Task: estimate the r²SCAN result for the recoil ejection of Hf from the surface of fluorinated monoclinic HfO2(001), with 7.6 bridging F per nm² (kick along the outward normal to the Hf atom, which has 4 Hf-O and 2 Hf-F bonds to the surface and lies 1.13 Å below the highest atom, 1.06 nm² cell at 0 K).
Answer: mean length of its Hf-O bonds to the surface (before the kick) 2.05 Å, mean length of its Hf-F bonds to the surface (before the kick) 2.10 Å, QTAIM charge of the kicked Hf atom prior to the kick 2.63 e, average Bader charge on the bonded F neighbours prior to recoil -0.74 e and average Bader charge on the bonded O neighbours prior to recoil -1.28 e